Computed values

Compound, Space group, Functional, G [GPa], Elastic modulus [GPa]
Ca2O8Sn3, #166, r2SCAN+rVV10, 56, 145
Be6Si5O12, I-43m, DFT-r2SCAN, 102, 257
BaBi4Cs3O12, #229, r2SCAN+rVV10, 86, 206
Cs2PtSe8Te8, #117, r2SCAN+rVV10, 8, 23
ScNb4MoB12, P6/mmm, DFT-r2SCAN, 201, 486
Bi3Hf6Ir6PdPt2Sb6Sc3, #44, DFT-r2SCAN, 65, 170
Ga2S3 (gallium(III) sulfide), #44, DFT-r2SCAN, 25, 60
LiAlSiS4, Pc, DFT-r2SCAN, 21, 53
ordered Sn0.75Ge0.25, #9, DFT-PBEsol, 26, 66
Be4C3Si, #115, DFT-r2SCAN, 229, 506
ordered In0.5Al0.5TeI0.5Cl0.5, #156, r2SCAN+rVV10, 10, 27
SrMg2Sb2, P-3m1, DFT-r2SCAN, 29, 71